HgCdSTe in R3m, No. 160 by PBEsol (remark: without LO-TO splitting) → top optical phonon 257 cm-1